- zinc-blende BP, Mg_B defect: r2SCAN Bader charge of the Mg atom in charge state 0 1.57 e, Bader charge of the Mg atom in charge state -1 1.58 e